BaAg2SiTe2Se2 in No. 5 by r²SCAN+rVV10 shifted to the HSE06 gap → static index of refraction (electronic only) 2.73, high-frequency dielectric constant 7.47, n at 589 nm 3.06, static electronic birefringence 0.207, birefringence at 589 nm 0.289, E_onset (direct absorption, α = 1/μm) 2.10 eV
Tl2Tb2HfSe6 in C2/m by r²SCAN+rVV10 → me*[010] 0.33 m_0, electron effective mass along a direction 18° from [101] 1.5 m_0, electron effective mass along a direction 9° from [10−1] 2.7 m_0